formula  symmetry  system  theory  remark  vacancy–solute binding energy, positive for attraction [eV]
Al$_3$Ru$_2$  I4/mmm  vacancy-mediated Fe diffusion, substituting for Al, as a complex with a vacant Al site  optB86b-vdW on r²SCAN geometries  not checked against measurements  0.14
Nb2N  P-31m  In migration by the vacancy mechanism, on Nb's site, paired with a vacancy of Nb  PBEsol on r²SCAN geometries  not checked against measurements  0.36
Al$_3$Ti  I4/mmm  vacancy-mediated Bi diffusion, substituting for Al, as a complex with a vacant Al site  RPBE on r²SCAN geometries  not checked against measurements  0.47
Al$_3$Sc  Pm-3m  vacancy-mediated Be diffusion, substituting for Al, as a complex with a vacant Al site  RPBE on r²SCAN geometries  not checked against measurements  -0.05
CNb  Fm-3m  vacancy-mediated Si diffusion, substituting for Nb, as a complex with a vacant Nb site  PBEsol on r²SCAN geometries  not checked against measurements; the ideal crystal is unstable in this method  0.01
CZr  Fm-3m  vacancy-mediated Ir diffusion, substituting for Zr, as a complex with a vacant Zr site  RPBE on r²SCAN geometries  not checked against measurements  2.31
NTa$_2$  P-31m  vacancy-mediated Os diffusion, substituting for Ta, as a complex with a vacant Ta site  r2SCAN meta-GGA  not checked against measurements  0.65
Si$_2$Ti  Cmcm  vacancy-mediated Ni diffusion, on the Si site, paired with a V_Si, axes a < c < b  RPBE on r²SCAN geometries  not checked against measurements  -0.21
NV  P-6m2  vacancy-mediated Os diffusion, substituting for V, as a complex with a vacant V site  optB86b-vdW on r²SCAN geometries  not checked against measurements  0.58
NbSi$_2$  P6$_2$22  vacancy-mediated Ni diffusion, substituting for Nb, as a complex with a vacant Nb site  RPBE on r²SCAN geometries  not checked against measurements  0.15
ScAl  Pm-3m  La migration by the vacancy mechanism, starting from La on Al's site and a vacancy of Al, whose lowest pair has La moved to Sc's site  RPBE on r²SCAN geometries  not checked against measurements; may not be converged with the cell's size; the host rearranges differently round the pair and the lone vacancy  1.13
AlRu  Pm-3m  vacancy-mediated Re diffusion, substituting for Al, as a complex with a vacant Al site  optB86b-vdW on r²SCAN geometries  not checked against measurements; the vacancy wasn't relaxed in its final electronic state; in the lowest pair an atom of Ru has filled the Al vacancy and left its own site empty  0.17
IrO2  P42/mnm  Au migration by the vacancy mechanism, on Ir's site, paired with a vacancy of Ir  optB86b-vdW on r²SCAN geometries  not checked against measurements; a structure wasn't relaxed in its final electronic state  0.10
C$_2$SiTi$_3$  P6$_3$/mmc  vacancy-mediated Pd diffusion, substituting for Si, as a complex with a vacant Si site  optB86b-vdW on r²SCAN geometries  not checked against measurements  -0.03
AlCTi$_2$  P6$_3$/mmc  vacancy-mediated Sc diffusion, substituting for Al, as a complex with a vacant Al site  RPBE on r²SCAN geometries  not checked against measurements; a structure wasn't relaxed in its final electronic state  0.01
CW$_2$  P-31m  vacancy-mediated Cd diffusion, substituting for W, as a complex with a vacant W site  optB86b-vdW on r²SCAN geometries  not checked against measurements  0.51